DFT results

crystal  system  theory  remark  adatom binding energy E_b, free-atom reference (positive = bound) [eV]
single Au adatom on bare rutile TiO2(110)  no reaction with the surface  r2SCAN+rVV10  this method missed its lab check; depends on the slab's thickness  1.04